Calculated properties

Compound; Space group; Method; Conduction-band effective mass [m_e]
BiAl3O6; Cm; PBEsol; 1.19